Simulation summary

## a-In–Ga–Zn–O with cation ratio In:Ga:Zn = 4:1:1, In atom (bonded to 6 O; to 5 O without the defect; 2.53 Å from the defect) at interstitial H (charge -1; as a hydroxyl; nearest metals In at 2.5 Å, In at 2.7 Å, In at 2.8 Å, In at 3.2 Å and In at 3.3 Å)
LAK on r2SCAN geometries results
remark: such values missed their lab check, which had only other elements; a learned potential made the glass; metals trap two of the electrons, and in HSE06 such forms are almost never as stable as charge +1; includes a lasting rearrangement of the glass
¹¹⁵In quadrupolar coupling constant C_Q: -184 MHz

## Mg diffusion along the coincidence interface of Ir(111) with Ti-terminated TiN(111), matched at 16:13 surface cells, rotated by 13.9°, TiN strained by 0.8% and 0.8%
DFT (r2SCAN) results
remark: this method missed its lab check; an idealized interface; metastable, as the host can rebuild around the defect
energy of the Mg_Ir–V_Ir pair relative to the most stable Mg state there: 1.29 eV

## single-layer HfS2 capped with an oppositely oriented MgCl2 monolayer in the AbC AcB arrangement, stacking notation starts at the bottom, capitals mark anions, common in-plane lattice imposed on the layers
rev-vdW-DF2 results
remark: not checked against measurements
theoretical band gap Eg: 1.20 eV

## a-In–Ga–Zn–O with cation ratio In:Ga:Zn = 3:1:2, O atom (bonded to 2 In and 1 Ga; 3.81 Å from the defect) at interstitial H (charge -1; as a hydroxyl; nearest metals Ga at 2.4 Å, Ga at 2.5 Å, In at 2.6 Å, In at 2.7 Å and Zn at 3.2 Å)
DFT (r2SCAN) results
remark: not checked against measurements; a learned potential made the glass; it may ionize in a larger cell; metals trap two of the electrons, and in HSE06 such forms are almost never as stable as charge +1; without the cell's charged background, about 0.2 eV higher per unit of positive charge; with the core hole its sign may differ
O 1s binding energy shift without final-state effects, relative to the O average in the defect-free film: -0.27 eV
initial-state oxygen 1s core-electron binding energy minus that of the same atom without the defect: 0.01 eV

## a-In–Ga–Zn–O with cation ratio In:Ga:Zn = 1:3:2, O atom (bonded to 2 Ga and 1 Zn; 3.64 Å from the defect) at an O vacancy with one H 2.2 Å away (charge -1; as H on metal; the missing O was bonded to 3 Ga; the metals nearest to the vacant site are Ga at 1.6 Å, Ga at 1.6 Å, Ga at 2.5 Å, Ga at 3.2 Å and Ga at 3.3 Å)
HSE06 on r2SCAN geometries results
remark: such values missed their lab check; a learned potential made the glass; metals trap two of the electrons, and in HSE06 such forms are almost never as stable as charge +1
C_Q(¹⁷O): 5.62 MHz

## wurtzite aluminum nitride (P63mc, no. 186), Ir-for-Al substitution, charge -1, spin 3/2, about C3v symmetry, nucleus: N with 3 Al at 1.84 Å and 1 Ir at 2.10 Å, 2.1 Å from the atom with the most spin
hybrid DFT (HSE06) results
¹⁴N isotropic hyperfine coupling constant: 2.89 MHz
¹⁴N dipolar HFCC A_dip (A∥ = A_iso + 2A_dip): 0.66 MHz
quadrupolar coupling constant CQ for nitrogen-14: 1.70 MHz
quadrupole asymmetry parameter: 0.00
N↑ − N↓ in the atom's Voronoi cell: 0.146 electrons
site-projected net spin of s character (PAW sphere): 0.004 electrons

## rhodium metal (Fm-3m, no. 225), Cu_Rh-C_i pair, 108-site cell, d_pair = 3.32 Å, 3 host neighbors in common, CN(C–Rh) = 6
RPBE on rescaled r2SCAN geometries results
remark: not checked against measurements
E_bind (> 0 attractive, < 0 repulsive): 0.141 eV

## adsorbate-free GaAs(110), gain peak (mostly the antisymmetric deformation of CH3 bonded to Si) in the infrared difference spectrum (after less before, reacting groups only, field normal to the surface, 20 cm-1 line width) of the step SiMe3(NMe2) → SiMe3* + NMe2*, 1.4 nm² surface cell
r2SCAN+rVV10 results
remark: the product may have lower forms
ω_harm: 1433 cm^-1

## the gas-phase protolysis TiBr2Cl2 + HCl → TiBrCl3 + HBr
ωB97X-D3(BJ) results
d(Ti-Br) for the reacting bond of reactant 1: 2.30 angstrom
Mayer bond order (MBO) of the reactive Ti–Br bond in the first reactant: 1.22
Hirshfeld charge q_Ti in reactant 1: 0.36 e
H–Cl interatomic distance for the bond undergoing reaction in the second reactant: 1.28 angstrom
Mayer bond order of the reacting H-Cl bond in the second reactant: 0.99

## the gas-phase ion-pair formation e⁻ + Co(MeCp)(chd) → Co(chd)⁺ + MeCp⁻ + e⁻, chd: 1,3-cyclohexadiene
PBE0-D3(BJ)//ωB97X-D3(BJ) results
remark: not checked against measurements
0 K thermochemical threshold energy: 8.23 eV

## reaction Ti(CH3)2Cp2* → Ti(cyclo[CCHCHCHCH])(CH3)2(Cp)* + H* on N/Ti-terminated TiN(100)
rev-vdW-DF2 results
remark: this method puts whole depositions too far uphill
ΔEr (each adsorbed species calculated separately): 0.37 eV

## zinc-blende InP (F-43m), Mg on In's site next to Si on In's site, charge 0, Cs symmetry, local vibrational mode: the 9th highest of 12 found about its light atoms, in a phonon gap
DFT (r2SCAN) results
remark: further local modes may be missing
mode kinetic energy fraction on the defect Si: 0.21
squared amplitude of the normalized mass-weighted eigenvector on a P atom 2.31 Å from the defect Si: 0.12
fraction of the mode's kinetic energy on a P atom 2.32 Å from the defect's Si atom (larger fraction of 2 such atoms): 0.12
mode kinetic energy fraction on the defect Mg: 0.07
kinetic energy fraction of the mode localized on the smaller contributor of the 2 P neighbors at 2.32 Å from the defect Si: 0.05
squared amplitude of the normalized mass-weighted eigenvector on a P atom 2.28 Å from the defect Si: 0.04

## CHOH adsorbed on Ru(10-15) precovered with 5.9 C2H5 per nm², 1.35 nm² cell
rev-vdW-DF2 results
remark: the layer rearranges into a higher form than its reference, and a lower one may exist; the layer has a lower arrangement that the search missed; the search may have missed a lower arrangement of the layer
net QTAIM charge on the adsorbate: -0.30 e
work function change upon adsorption, ΔΦ: 0.17 eV
top harmonic vibrational frequency of the adsorbed species: 3197 cm^-1

## HZO (Pc, no. 7), Sr-for-Hf substitution neighboring a N-for-O substitution, C1-symmetry defect of charge +2 at a 3-fold coordinated oxygen site, polar orthorhombic structure with alternating (001) layers of hafnium and zirconium
HSE06 at r2SCAN's lattice results
average N–O bond length over 2 bonds to the defect N: 1.330 angstrom

## elementary step SiH3N(CH3)2* → SiH2N(CH3)2* + H* over Ni/Si-terminated NiSi(111) with 7.8 Ni adatoms per nm², supercell area of 1.16 nm²
optB88-vdW//rev-vdW-DF2 results
remark: the same calculation in rev-vdW-DF2 missed its lab check on clean surfaces' barriers; the clean surface's value is doubtful; it binds differently on the clean surface
change in apparent activation energy relative to the clean surface, both measured from the gas phase: -1.11 eV

## InAlP2 (P-4m2) with O on 6.25% of the P sites (1.4×10²¹ cm⁻³), ordered alloy, periodic array of neutral dopants, at the undoped r2SCAN lattice, no spin-orbit coupling
LAK on r2SCAN geometries results
remark: not checked against measurements
theoretical second-lowest majority-spin in-gap impurity band, mean energy above the VBM: 2.27 eV
theoretical onset of the second-lowest majority-spin impurity band in the band gap above the VBM: 2.16 eV
theoretical top of the second-lowest majority-spin impurity band in the gap above the valence band edge: 2.45 eV
band filling of the second-lowest majority-channel impurity band inside the gap: 0.0 %
fraction of the second-lowest majority-spin impurity band in the gap localized on O: 4 %
fraction of the second-lowest majority-spin in-gap impurity band localized on the neighbors of O: 53 %

## Ruddlesden-Popper Sr5Ti4O13 with 2 Sr replaced by K and 2 Ti replaced by Ta per 2 formula units, lowest-energy arrangement found, stress-free, space group C2, axes of the ideal Ruddlesden-Popper cell with a ≤ b, single domain at 0 K, clamped strain
r2SCAN+rVV10 with PBEsol's Born charges and ε∞ results
remark: this method missed its lab check; functionals disagree over twofold along one direction; the cell is polar, so this may be a frozen ferroelectric's response
average total (electronic + ionic) dielectric constant: 143
static dielectric constant along a: 201
b-axis static k value: 203
static dielectric constant along c: 24.7

## the reaction PtO(MeCp)* → PtO* + (MeCp)* on Pt(111)
r2SCAN+rVV10//rev-vdW-DF2 results
remark: this method puts whole depositions too far uphill; an adsorbate's ring lies on the surface, and has nearly left its metal
ΔEr (each adsorbed species calculated separately): -0.12 eV

## MoCl5 on monoclinic HfO2(001) after fluorination to 7.6 bridging F per square nanometre, molecular adsorption, coverage 0.95 nm⁻²
HSE06-D3//r2SCAN+rVV10 results
remark: not checked against measurements; one of several forms of this termination; the surface is metastable, as it has a lower form
adsorption energy (negative if bound): -1.88 eV

## Au(100) slab, initially bare, with H surface coverage of 17.8 atoms per square nanometre, 1.34 nm² supercell
RPBE//r2SCAN+rVV10 results
remark: a rebuilt layer, which a real surface needn't reach; r2SCAN+rVV10 missed its lab check on level shifts
E_vac − EF: 4.70 eV
ΔΦ relative to the unmodified surface: -0.15 eV

## a-Ga-Zn-O (cation ratio Ga:Zn = 1:1), O atom (bonded to 1 Ga and 2 Zn; 2.60 Å from the defect) at interstitial H (charge -1; as H on metal; nearest metals Zn at 1.7 Å, Ga at 1.8 Å, Zn at 2.6 Å, Ga at 2.7 Å and Zn at 2.7 Å)
DFT (r2SCAN) results
remark: such values missed their lab check; a learned potential made the glass; usually not the lowest form at this charge; the sign means little, as η is near 1
C_Q(¹⁷O): -3.41 MHz
η (EFG): 0.94

## In_6 cluster on α-cristobalite SiO2(101) (2.4 OSiMe3/nm², 2.4 OH/nm²), putative global minimum, unreacted with the surface
HSE06+D3(BJ)//r2SCAN+rVV10 results
remark: the same calculation in r2SCAN+rVV10 missed its lab check; may include a change of the surface itself
average energy per atom needed to remove all atoms of the cluster from the surface to vacuum as free atoms: 1.68 eV

## zinc-blende indium arsenide (F-43m, no. 216), Br-for-As substitution, defects of charge +2, ignoring scattering from mobile carriers
HSE06 (partly with r2SCAN force constants) + T-matrix and Boltzmann transport results
remark: the same calculation in r2SCAN missed its lab check on dopants that give free carriers; the defect's scattering is probably a little low
lattice contribution to the thermal conductivity at 300 K with 1 × 10¹⁷ defects per cm³: 27.2 W/(m K)
lattice thermal conductivity at 300 K for a defect concentration of 1 × 10¹⁸ cm⁻³: 26.7 W/(m K)
phonon contribution to the thermal conductivity at 300 K with 1 × 10¹⁹ defects per cm³: 23.3 W/(m K)
300 K lattice thermal conductivity at a defect density of 1E20 cm-3: 13.6 W/(m K)
300 K lattice thermal conductivity at a defect density of 1E21 cm-3: 5.85 W/(m K)

## polar orthorhombic (Pca21) HfO2 with La on 3.12% of the cation sites and P on 3.12% of the cation sites, stress-free, one quasi-random Hf30LaPO64 cell
DFT (LDA) results
remark: not checked against measurements
average ion-clamped dielectric constant ε∞: 5.09